Computed values

Task: estimate the PBEsol result for Sb on Zn's site in ZnInGaO4 in R3m (ordered model, charge +3) (remark: its small supercell probably lowers the symmetry).
Answer: separation between the antimony atom and each of its 3 nearest oxygen atoms 1.93 Å, radial force constant kr between Sb and each of its 3 nearest O neighbours 18.8 eV/Å², Sb–O distance (4th nearest O atom) 1.95 Å, spring constant along the line from antimony to the 4th closest oxygen atom 15.5 eV/Å², Sb–O distance (5th nearest O atom) 2.18 Å and spring constant along the line from antimony to the 5th closest oxygen atom 1.9 eV/Å²